First-principles data

monoclinic AsBi2SbSr4Zn2 [Cm]; HSE06 (remark: doubtful: it includes the strain energy of another functional's geometry); energy relative to the composition-weighted average of Sr2ZnAsBi and Sr2ZnSbBi in their Cmc21 forms 8.195 meV atom⁻¹